DFT results

| Crystal | System | Functional | Remark | Result |
|---|---|---|---|---|
| GaAlAs2 (P-4m2) with Be on 3.12% of the Al sites (3.4×10²⁰ cm⁻³) | ordered alloy, periodic array of neutral dopants, at the undoped r2SCAN lattice, no spin-orbit coupling | r²SCAN | not checked against measurements | hole–dopant scattering potential (rms matrix element × cell volume) for states 0.48 Å⁻¹ apart and 0.17 eV from the band edge 35 eV Å³ |
| BP (F-43m) with C on 1.56% of the P sites (6.7×10²⁰ cm⁻³) | periodic array of neutral dopants, at the undoped r2SCAN lattice, no spin-orbit coupling | r²SCAN | not checked against measurements | hole–dopant scattering potential (rms matrix element × cell volume) for states 0.60 Å⁻¹ apart and 0.33 eV from the band edge 15 eV Å³ |